DFT results

Calculations on InGeGaTe3 (I4mm) with hybrid DFT (HSE06) yield a heat of formation of -0.2 eV/atom. Calculations on Zr4AuCu (I422) with MS-PBEl yield a heat of formation of -0.3 eV/atom. With optB86b-vdW, we obtain for trigonal ReSSe (P3m1) (remark: doubtful: it includes the strain energy of another functional's geometry) a heat of formation of -0.2 eV/atom. Calculations on PtCu2Al2 (Cm) with DFT-PBEsol yield a heat of formation of -0.5 eV/atom. With DFT (LDA), we obtain for tetragonal Cd5OSe4 (I-4m2) a heat of formation of -0.6 eV/atom. Calculations on tetragonal Ba4BiOP (I4mm) with hybrid DFT (HSE06) yield a heat of formation of -1.6 eV/atom. With MACE-MPA-0 (machine-learned potential), we obtain for tetragonal HfMg2Pt3 (P4/mmm) a heat of formation of -0.9 eV/atom. Calculations on tetragonal Au3Ca2Sr (P4/mmm) with WC yield a heat of formation of -0.8 eV/atom. With DFT-PBEsol, we obtain for cubic Ag5Sr (F-43m) a heat of formation of -0.1 eV/atom. With optB88-vdW, we obtain for Sr4PoS3 (Pm-3m) a heat of formation of -2.1 eV/atom. Calculations on tetragonal Ag2CuMg3 (P4/mmm) with DFT-PBEsol yield a heat of formation of -0.2 eV/atom. With LAK, we obtain for hexagonal Au3Ta (P63/mmc) a heat of formation of 0.2 eV/atom. Calculations on tetragonal AgAl8Ti2 (P4/mmm) with DFT (r2SCAN) yield a heat of formation of -0.2 eV/atom. Calculations on monoclinic BiO4Sc (C2/c) with DFT (r2SCAN) yield a heat of formation of -2.1 eV/atom. With DFT (r2SCAN), we obtain for tetragonal Au2GeY3 (P4/mmm) a heat of formation of -0.9 eV/atom. With r²SCAN+D3(BJ), we obtain for tetragonal SnTe4Zn2 (I-4) a heat of formation of -0.4 eV/atom. Calculations on ZnScS2 (R-3m) with DFT-PBEsol yield a heat of formation of -1.2 eV/atom. Calculations on rhombohedral BeCd3SeTe3 (R3m) with BEEF-vdW yield a heat of formation of -0.4 eV/atom. Calculations on monoclinic As6SiSn5 (Cm) with PET-MAD-S 1.6+D3(BJ) (machine-learned potential) yield a heat of formation of -0.1 eV/atom. Calculations on orthorhombic ordered Ba0.5Sr0.5PtGaSn2 (Amm2) with DFT (r2SCAN) yield a heat of formation of -0.7 eV/atom. With DFT-PBEsol, we obtain for trigonal BaMoO6P (P312) (remark: not the ground state) a heat of formation of -2.3 eV/atom. Calculations on tetragonal FePd5Pt2 (I4/mmm) with mBEEF yield a heat of formation of -0.1 eV/atom. Calculations on trigonal HfS8Ti2V (P3m1) with rVV10 yield a heat of formation of -1.4 eV/atom. With DFT-PBEsol, we obtain for CaSn3Se4 (Cmmm) a heat of formation of -0.8 eV/atom.